Calculated properties

- SiF4 on Ru/Si-terminated CsCl-type RuSi(110) precovered with 14.4 Si atoms per square nanometre, 0.97 nm² cell: rev-vdW-DF2 intramolecular F–Si bond length of the adsorbed species 1.57 angstrom